DFT results

| Formula | Symmetry | Case | Method | Remark | Result |
|---|---|---|---|---|---|
| 4H-SiC | P63mc | W on Si's site, 4H polytype, charge 0, spin 1, on the quasi-cubic site of Si, about C3v symmetry, nucleus: C with 3 Si at 1.86 to 1.87 Å and 1 W at 2.02 Å, 2.02 Å from the atom with the most spin, mean of 3 alike | HSE06 hybrid DFT | - | smallest-magnitude principal component of the carbon-13 HFC tensor -10.9 MHz; intermediate-magnitude principal value of the ¹³C hyperfine tensor -13.0 MHz; A(¹³C) principal value (largest in magnitude) -13.0 MHz; core-polarization correction to the ¹³C Fermi-contact hyperfine coupling 0.85 MHz |
| aminated monoclinic HfO2(001), with 3.8 bridging NH2 and 3.8 bridging OH per nm² | - | recoil ejection of OH from the surface, T = 0 K, supercell area 1.06 nm², one trajectory following a 8.422 eV outward normal recoil of the whole OH species, with its O atom 1.69 Å deeper than the topmost atom and 2 O–Hf bonds to the surface | r2SCAN molecular dynamics | - | potential energy gain after 51.53 fs 5.85 eV; potential energy gain after 63.35 fs 6.05 eV; potential energy gain after 75.2 fs 6.25 eV |
| AlB2-type ScB2 | P6/mmm | - | r2SCAN + Boltzmann transport with electron-phonon scattering | this method missed its lab check | phonon-limited electrical resistivity along a at 295 K 8.17 uOhm cm; ρ$_{c}$(295 K), phonon-limited 9.03 uOhm cm; resistivity due to phonon scattering at T = 295 K (1/σ$_{avg}$, with σ averaged over directions) 8.44 uOhm cm; EMFP at 295 K (ρλ product / phonon-limited resistivity) 12.6 nm |
| amorphous InGaZnO4 (cooled at 3 K/ps) | - | In atom (neighbours O at 2.12, 2.12, 2.13, 2.19, 2.49 and 2.52 Å; nearest metal Zn at 3.00 Å; 4.62 Å from the defect) at an O vacancy (charge +1; the missing O was bonded to 2 In and 1 Ga; nearest metals In at 2.0 Å, Ga at 2.0 Å, In at 2.1 Å, Ga at 3.3 Å and Zn at 3.5 Å) | HSE06 on r2SCAN geometries | a learned potential made the glass; it may ionize in a larger cell; this form is never the stable one in HSE06 | N$_{s}$↑ − N$_{s}$↓ in the atom's PAW sphere 0.003 electrons; p-projected spin density integrated over the atomic PAW sphere 0.001 electrons; d component of the site-projected spin magnetisation (PAW sphere) 0.001 electrons |
| amorphous GaZnO_x (Ga/Zn = 1/1) | - | Ga atom (neighbours O at 1.83, 1.86 and 1.89 Å; H at 1.58 Å; nearest metal Zn at 2.98 Å; 1.58 Å from the defect) at an O vacancy holding one H (charge -1; as H on metal; the missing O was bonded to 2 Ga and 1 Zn; nearest metals Ga at 1.9 Å, Zn at 1.9 Å, Ga at 2.4 Å, Zn at 3.2 Å and Ga at 3.3 Å) | LAK on r2SCAN geometries | such values missed their lab check; a learned potential made the glass; metals trap two of the electrons, and in HSE06 such forms are almost never as stable as charge +1 | ⁷¹Ga quadrupole coupling constant (C_Q) -20.0 MHz; EFG tensor asymmetry 0.47 |
| BCl$_{2}$ adsorbate on the clean (111) surface of copper | - | associative (non-dissociative) adsorption at 1.14 nm⁻² | vdW-DF2 | the same calculation in r2SCAN+rVV10 missed its lab check | ΔE$_{ads}$ (negative means binding) -1.80 eV |
| dissociative electron ionisation of isolated MnI(CO)$_{2}$ (products: MnI(CO), CO⁺, 2 e⁻) | - | - | PBE0-D3(BJ)//ωB97X-D3(BJ) | not checked against measurements | thermochemical onset at 0 K 14.75 eV |
| reaction Mo((CH3)3CNH2)((CH3)3CN)(NH2)* → Mo((CH3)3CN)(NH2)* + (CH3)3CNH2* on Mo/N-terminated β-Mo2N(001) | - | - | harmonic transition-state theory on r2SCAN+rVV10//rev-vdW-DF2 | the same calculation in rev-vdW-DF2 missed its lab check on barriers; the saddle is mainly another motion than the bond's breaking | 200 °C forward rate constant, log10(k/s⁻¹) 8.9; 300 °C forward rate constant, log10(k/s⁻¹) 9.9; 400 °C forward rate constant, log10(k/s⁻¹) 10.6 |
| amorphous In-Ga-Zn oxide (In:Ga:Zn = 2:2:1) | - | O atom (bonded to 1 In, 1 Ga and 1 Zn at 1.86 to 2.15 Å), defect-free, quenched sample 5 | HSE06 on r2SCAN geometries | such values missed their lab check; a learned potential made the glass | C_Q(¹⁷O) 6.19 MHz |
| amorphous Si2N2O with 1.7 NH2, 3.4 OH and 3.4 NH per nm² | - | reaction O-H* + B2H6 → O-BH2* + BH3* + H2 (with further changes of bonds), 1.18 nm² cell, gas at 10 Pa | transition-state theory on r2SCAN+rVV10 | this method missed its lab check on sticking probabilities; a lower path may exist; its edge-sharing tetrahedra may be unusually reactive; one patch of a glass that a learned potential made; other bonds change too; the slab has a lower form | Arrhenius activation energy referenced to the adsorbed state at 250 °C 0.79 eV; log10 of the prefactor of the reaction from the adsorbed state in s⁻¹ at 250 °C 11.5; log10 of the first-order rate constant for reaction of the adsorbed species, in s⁻¹, at 250 °C 3.9; common logarithm of the rate coefficient for the reverse process (per second) at 250 °C 4.7; log10 γ (γ = reaction probability per collision) at 250 °C -8.4 |
| Σ59 (7-13)[11-2] symmetric tilt grain boundary in diamond-cubic Ge | - | - | r2SCAN meta-GGA | not checked against measurements | work of separation W$_{sep}$ to relaxed, clean crystal surfaces 1.72 J m-2; bulk cleavage energy on the grain boundary planes 2.36 J m-2 |
| (111)-oriented bixbyite Y$_{2}$O$_{3}$ hydroxylated to 3.1 bridging OH per nm² and then covered with 0.5 adsorbed HF per nm² | - | A = 1.94 nm² per surface cell | r2SCAN+rVV10 | - | Q$_{Bader}$ (mean) of added F bound to 3 Y -0.86 e; d_F-Y (avg.), added F bound to 3 Y 2.480 angstrom |
| wurtzite Al$_{0.67}$Sc$_{0.33}$N containing 8.33 at.% lanthanum relative to total cations | - | (0001) epitaxial film, +1% biaxial strain, alloy modeled by one Al$_{28}$Sc$_{16}$La$_{4}$N$_{48}$ SQS | r2SCAN+rVV10 | - | CN_eff(Al) 4.0; average bond length of Al 1.925 angstrom; CN_eff(Sc) 4.1; average bond length of Sc 2.104 angstrom; CN_eff(La) 4.1; average bond length of La 2.349 angstrom |
| Pca21-phase Hf$_{0.5}$Zr$_{0.5}$O$_{2}$ with scandium on 6.25% of its cation sites, 1.56% of its O sites vacant to compensate and a further 1.56% vacant without compensation | - | zero pressure, one Hf$_{15}$Zr$_{15}$Sc$_{2}$O$_{62}$ SQS | DFT-LDA | not checked against measurements | cell length a 5.190 angstrom; unit-cell dimension along the b axis 4.995 angstrom; unit-cell dimension along the c axis 5.015 angstrom |
| zinc-blende InP | F-43m | vacancy of In, charge -1, spin 1, about C2v symmetry, nucleus: P with 4 In at 2.56 to 2.57 Å, 4.09 Å from the atom with the most spin, mean of 4 alike | PBEsol on HSE06 geometries | a lower, rearranged state exists; the ground state is unsure; the isotropic part lacks core polarization; in a test radical the isotropic part was over 25% off the all-electron value | A$_{iso}$(³¹P) 14.3 MHz; axial hyperfine parameter b of phosphorus-31 (with A∥ = a + 2b) 8.41 MHz |
| gas-phase reaction of Ni(CO)$_{3}$ with CH$_{4}$ giving the oxidative-addition product NiH(CH$_{3}$)(CO)$_{3}$ | - | - | transition-state theory with Eckart tunneling on ωB97M-V//ωB97X-D3(BJ) | this method missed its lab check on rates; a far lower saddle may exist; may be far slower at low pressure | log10 P$_{rxn}$ (per collision, T = 100 °C, high-pressure limit) -35.4; log10 P$_{rxn}$ (per collision, T = 200 °C, high-pressure limit) -28.7; log10 P$_{rxn}$ (per collision, T = 300 °C, high-pressure limit) -24.3; log10 P$_{rxn}$ (per collision, T = 400 °C, high-pressure limit) -21.1 |
| gas-phase reaction TiBr4 + H2O → TiBr3(OH) + HBr | - | - | CCSD(T)//PBE0-D3(BJ) | not checked against measurements; the barrier from the reactants' complex may be much higher | enthalpy of activation at 298 K (one step, relative to separated reactants) 49.1 kJ/mol |
| molybdenum | Im$\bar{3}$m | - | r2SCAN meta-GGA | not checked against measurements | area-normalised bulk conductance in the ballistic limit ([011] direction, 300 K) 1.15 ×10¹⁵ S/m² |
| sapphire (aluminum(III) oxide) | - | Ir interstitial defect (Ir$_{\mathrm{i}}$), net magnetization 0 μB (q = -1), 1 μB (q = -2) | r2SCAN meta-GGA | the same atoms are lower as another defect | total mass-weighted distortion ΔQ (-1/-2) 8.78 amu^½ Å; maximum displacement of any atom between the q = -1 and q = -2 geometries 1.22 angstrom |
| solution-phase reaction NH$_{3}$ + Ti(OH)$_{3}$(NHTi(OH)$_{3}$) → Ti(OH)$_{3}$(NH$_{2}$) + Ti(OH)$_{3}$(NH$_{2}$) (solvent: water) | - | 1 M undissociated species in pure water, implicit solvent only | PBE0-D3(BJ)/SMD//B3LYP-D4 | checked against only a few measurements | ΔG$_{rxn}$ at 25 °C -57.9 kJ/mol |
| near-interface C dangling bond with three Si back-bonds at SiO$_{2}$/4H-SiC(11$\bar{2}$0) | - | interface 2, depth 0.9 Å on the 4H-SiC side | TASK | one site in one model; the same calculation in HSE06 failed its lab check | 0/-1 trap level above the valence band edge of 4H-SiC 1.56 eV |
| loss of one H atom from adsorbed AlHCl to the Al/Co-terminated CoAl(110) surface, leaving AlCl* and H* | - | - | optB88-vdW//rev-vdW-DF2 | the same calculation in rev-vdW-DF2 missed its lab check | barrier height from the adsorbed reactant to the transition state 0.02 eV |
| Al$_{3}$Y | P6$_{3}$/mmc | Y_Al–V_Al defect complex | r2SCAN + transition-state theory with r2SCAN vibrations | this method missed its lab check on diffusion in compounds | log10 of the defect diffusivity in the basal plane in cm²/s at 300 °C -22.9 |
| the transition state of the gas-phase ligand exchange Ru(Me-amd)2(CO)2 + BH3 → RuH(Me-amd)(CO)2 + BH2N(C(CH3)(NCH3))(CH3) | - | singlet path, step 2 of 2; Me-amd: N,N'-dimethylacetamidinate | ωB97X-D3(BJ) | - | Ru-N bond length (bond that breaks during the reaction) 2.23 angstrom; Mayer bond order (MBO) of the Ru–N bond cleaved during the reaction 0.20; B-H bond length (bond that breaks during the reaction) 2.38 angstrom; Mayer bond order (MBO) of the B–H bond cleaved during the reaction 0.07; Ru–H distance (bond formed in the reaction) 1.61 angstrom; ruthenium-hydrogen bond order from Mayer analysis for the bond that the reaction forms 0.84 |